At the rev-vdW-DF2 level, Pd-substituted tetragonal WSi2(112) (Si-terminated, one Si → Pd, site depth 2.5 Å) shows a vertical position of Pd above the clean surface's outermost atoms of -2.36 Å, a Pd displacement from the ideal lattice site of 0.20 Å, a distance between Pd and the closest Si atom of 2.42 Å, a distance between Pd and the closest W atom of 2.69 Å, a Bader net atomic charge Q(Pd) of -0.72 e and a greatest distance moved by a host atom of 0.52 Å.